First-principles data

NbCu2(11-20) (P6/mmm, #191), 10.6 Å film by WC → E_vac − E_F 4.66 eV